Simulation summary

Calculations on the 121Sb Mössbauer effect in NaO6SbTi2 [P4mm, no. 99] with r2SCAN yield a Sb Mössbauer isomer shift with respect to InSb of -6.10 mm/s, an antimony nuclear quadrupole coupling e²Qq of 9.69 mm/s, an EFG V_zz (Sb) of -22.1 ×10²¹ V/m² and an EFG asymmetry parameter η at the Sb site of 0.00. With r2SCAN, we obtain for the 121Sb Mössbauer effect in SbSn2Ti6 [P-62m, no. 189] a Sb Mössbauer isomer shift with respect to InSb of 2.25 mm/s, an antimony nuclear quadrupole coupling e²Qq of 3.09 mm/s, an EFG V_zz (Sb) of -7.04 ×10²¹ V/m² and an EFG asymmetry parameter η at the Sb site of 0.00.